Calculated properties

formula; case; theory; remark; net p spin on the atom (in its PAW sphere) [electrons]
monoclinic hafnium(IV) oxide; point defect Ir_Hf, charge +2, spin 3/2, about C1 symmetry, nucleus: O with 1 Ir at 1.86 Å and 2 Hf at 2.17 to 2.23 Å, 1.86 Å from the atom with the most spin; HSE06; the ground state is unsure; 0.233